With r2SCAN, we obtain for a neutral Pd monovacancy in orthorhombic La₄PdSi₃ in Pmm2, orthorhombic (μ_Pd at the Pd-rich limit) an E_form of 1.99 eV.
Calculations on a neutral S vacancy in chalcopyrite TlCuS2 in I-42d (S-rich) with r2SCAN yield an E_form of 0.94 eV.
Calculations on a neutral Au vacancy in Au3TaTe4 in P-43m (Au-rich) with r2SCAN+rVV10 yield an E_form of 0.28 eV.
Calculations on a neutral N monovacancy in rhombohedral YTaN₂ in R3̄m, rhombohedral (μ_N at the N-rich limit) with r2SCAN yield an E_form of 3.47 eV.
Calculations on a neutral O monovacancy in orthorhombic InB₃O₆ in Ibam, orthorhombic (μ_O at the O-rich limit) with r2SCAN yield an E_form of 5.22 eV.
With r2SCAN+rVV10, we obtain for a neutral Ag monovacancy in tetragonal Ag₄SnTe₅ in I4/m, tetragonal (μ_Ag at the Ag-rich limit) an E_form of 0.60 eV.
Calculations on a neutral Zn vacancy in Zn2GeSiP4 in I-4 (Zn-rich) with r2SCAN yield an E_form of 3.42 eV.
With r2SCAN, we obtain for a neutral Sr monovacancy in orthorhombic SrCd₂ in Imma, orthorhombic (μ_Sr at the Sr-rich limit) an E_form of 2.25 eV.
Calculations on a neutral O monovacancy in rhombohedral MgHgO₂ in R3̄m, rhombohedral (μ_O at the O-rich limit) with r2SCAN yield an E_form of 2.51 eV.
Calculations on a neutral O monovacancy in rhombohedral Sr₆CdHf(BO₃)₆ in R3̄, rhombohedral (μ_O at the O-rich limit) with r2SCAN yield an E_form of 5.78 eV.
With LDA, we obtain for a neutral N monovacancy in hexagonal InHf₄N₃ in P6₃/mmc, hexagonal (μ_N at the N-rich limit) an E_form of 4.11 eV.
With r2SCAN+rVV10, we obtain for a neutral O monovacancy in trigonal indium tellurate (In₂TeO₆) in P321, trigonal (μ_O at the O-rich limit) an E_form of 3.31 eV.
Calculations on a neutral Hf vacancy in HfOS in P213 (Hf-rich) with r2SCAN yield an E_form of 11.68 eV.
With r2SCAN, we obtain for a neutral Se monovacancy in monoclinic CuScSe₂ in C2/m, monoclinic (μ_Se at the Se-rich limit) an E_form of 3.42 eV.
With r2SCAN, we obtain for a neutral Pt monovacancy in monoclinic Ca₂Pt₂Si in C2/c, monoclinic (μ_Pt at the Pt-rich limit) an E_form of 2.88 eV.
With r2SCAN, we obtain for a neutral O monovacancy in rhombohedral Ba₉Y₂Si₆O₂₄ in R3̄, rhombohedral (μ_O at the O-rich limit) an E_form of 5.80 eV.
Calculations on a neutral N monovacancy in monoclinic ScAl₃N₄ in Cm, monoclinic (μ_N at the N-rich limit) with r2SCAN yield an E_form of 4.50 eV.
With r2SCAN+rVV10, we obtain for a neutral Zn vacancy in BaZnS2 in Pnma (Zn-rich) an E_form of 3.65 eV.
Calculations on a neutral Te monovacancy in orthorhombic LaAsTe in Pnma, orthorhombic (μ_Te at the Te-rich limit) with r2SCAN yield an E_form of 3.02 eV.
Calculations on a neutral In vacancy in CeAu2In in Fm-3m (In-rich) with PBEsol yield an E_form of 2.07 eV.
Calculations on a neutral Se monovacancy in orthorhombic HoAsSe in Pnma, orthorhombic (μ_Se at the Se-rich limit) with r2SCAN yield an E_form of 3.56 eV.
With r2SCAN, we obtain for a neutral N monovacancy in monoclinic SrAlSiN₃ in P2₁, monoclinic (μ_N at the N-rich limit) an E_form of 5.26 eV.
Calculations on a neutral Te monovacancy in orthorhombic K₂AgTaTe₄ in Fddd, orthorhombic (μ_Te at the Te-rich limit) with r2SCAN+rVV10 yield an E_form of 2.68 eV.
With r2SCAN, we obtain for a neutral Pd monovacancy in monoclinic Ca₂PdIn₃ in Cm, monoclinic (μ_Pd at the Pd-rich limit) an E_form of 1.79 eV.